Computed values

Crystal	Space group	Case	Method	Density of states within about 0.4 eV of the Fermi level [states/eV per atom]
indium monoantimonide	Cmcm, #63	substitutional gallium impurity at the indium site (site 1 of 2), Ga doping level: 16.7%	HISS	0.303
YHfZn2	P4/mmm	Cd substituting for Zn, 1 in 16	DFT (PBEsol)	0.723